Computed values

Q: What does r²SCAN molecular dynamics give for a recoiling Ga atom in GaN in P63mc (wurtzite structure, bonded to 4 N, 192-atom cell at 0 K, kicked along [-0.73 1 -0.27 -0.28], 43° from pointing at a bonded neighbour, on a line that passes 1.0 Å from the N atom 3.6 Å ahead, one trajectory after a recoil of 61.6 eV)?
A: The E_pot(t = 5.17 fs) − E_pot(perfect crystal) is 3.86 eV, the E_pot(t = 7.8 fs) − E_pot(perfect crystal) is 6.71 eV, the E_pot(t = 11.43 fs) − E_pot(perfect crystal) is 9.30 eV, the E_pot(t = 17.21 fs) − E_pot(perfect crystal) is 17.97 eV, the E_pot(t = 25.97 fs) − E_pot(perfect crystal) is 20.80 eV and the E_pot(t = 38.97 fs) − E_pot(perfect crystal) is 28.02 eV.